DFT results

formula; symmetry; functional; result
K2UO4 (potassium uranium oxide); I4/mmm, No. 139; r2SCAN+rVV10; "crystallographic density Dx 5.15 g/cm^3; decomposition energy (negative if stable) -62 meV per atom; crystal binding energy relative to isolated atoms 5.62 eV/atom"
LiCaAs (lithium calcium arsenide); Pnma, No. 62; HSE06+D3; magnetic moment per atom 0.00 Bohr magnetons per atom
NiGaSi; F-43m; phonons alone in r2SCAN, at 300 K; electron mean free path λ at 300 K (r2SCAN) 12.5 nm
RbKWO4; P3m1; r²SCAN; volume 19.8 Å^3/atom
NO3Br; P21, No. 4; r2SCAN+D4; formation energy per atom -0.07 eV/atom
Bi3CdO5I; P21, No. 4; r2SCAN+D4; decomposition energy (negative if stable) 64 meV per atom
TiMoH4 (titanium molybdenum hydride); P4/mmm, No. 123; PBEsol; "crystallographic density Dx 5.90 g/cm^3; density of states at the Fermi energy 0.44 per eV per atom"
BaSrHfGeO6; Pmmm; HSE06; computed smallest direct band-gap energy Eg,dir 5.22 eV